- c-Na₃SbS₄, conduction-band electrons: HSE06 + SOC thermoelectric power (TEP) at 600 K with doping of 1e+18 per cubic centimetre -603 uV/K, thermoelectric power (TEP) at 600 K with doping of 1e+19 per cubic centimetre -407 uV/K, thermoelectric power (TEP) at 600 K with doping of 1e+20 per cubic centimetre -226 uV/K, thermoelectric power (TEP) at 600 K with doping of 1e+21 per cubic centimetre -103 uV/K
- SrH2 (P63/mmc), electrons: HSE06 + SOC thermoelectric power (TEP) at 600 K with doping of 1e+18 per cubic centimetre -592 uV/K, thermoelectric power (TEP) at 600 K with doping of 1e+19 per cubic centimetre -395 uV/K, thermoelectric power (TEP) at 600 K with doping of 1e+20 per cubic centimetre -205 uV/K, thermoelectric power (TEP) at 600 K with doping of 1e+21 per cubic centimetre -65 uV/K
- trigonal MoSeS (P3̄m1), hole carriers: r2SCAN + SOC (remark: The undoped crystal's own electrons and holes change the coefficient by 10 μV/K or more up to 10¹⁹ per cm³ at 900 K, and the second set's often at heavier doping and lower temperature too. Those values hang on the gap, and on giving electrons and holes the same relaxation time. r2SCAN usually makes a gap too narrow. HSE06 gives these bands a gap of 1.26 eV) thermoelectric power (TEP) at 600 K with doping of 1e+18 per cubic centimetre 573 uV/K, thermoelectric power (TEP) at 600 K with doping of 1e+19 per cubic centimetre 379 uV/K, thermoelectric power (TEP) at 600 K with doping of 1e+20 per cubic centimetre 187 uV/K, thermoelectric power (TEP) at 600 K with doping of 1e+21 per cubic centimetre 39 uV/K
- trigonal Ba₃P₂S₈ (P3̄m1), conduction-band electrons: HSE06 + SOC thermoelectric power (TEP) at 600 K with doping of 1e+18 per cubic centimetre -517 uV/K, thermoelectric power (TEP) at 600 K with doping of 1e+19 per cubic centimetre -323 uV/K, thermoelectric power (TEP) at 600 K with doping of 1e+20 per cubic centimetre -152 uV/K, thermoelectric power (TEP) at 600 K with doping of 1e+21 per cubic centimetre -42 uV/K